Task: estimate the DFT (r2SCAN) result for the (11-20) surface of Cd4Se3Te (R3m) (10.9 Å film).
Answer: surface energy 0.31 J/m²